DFT results

Task: estimate the r²SCAN result for TiNb4WSn2 in P-4m2.
Answer: density 9.65 g/cm^3, E_hull (compound itself excluded from the hull) 75 meV/atom, energy of cohesion 5.78 eV per atom and D(EF) 1.18 per eV per atom

Q: What does r²SCAN give for Cu3GaS4 in P-43m, no. 215?
A: The density is 4.50 g/cm^3, the E_hull (compound itself excluded from the hull) is 1 meV/atom, the energy of cohesion is 3.80 eV per atom and the D(EF) is 0.73 per eV per atom.

Q: What does r2SCAN+rVV10 give for rock-salt AgF in Fm-3m, no. 225?
A: The density is 7.23 g/cm^3, the E_hull (compound itself excluded from the hull) is 30 meV/atom and the energy of cohesion is 3.17 eV per atom.
Experimentally, AgF (Fm-3m) has a density of 7.076 g/cm³ (rock salt (B1)) and a cohesive energy of 136 kcal/mol, or 2.95 eV per atom (six-coordinate structure).

Q: What does r²SCAN give for Pd19Pt2Au6O30 in Immm, no. 71?
A: The density is 9.21 g/cm^3, the E_hull (compound itself excluded from the hull) is 34 meV/atom, the energy of cohesion is 3.87 eV per atom and the D(EF) is 0.15 per eV per atom.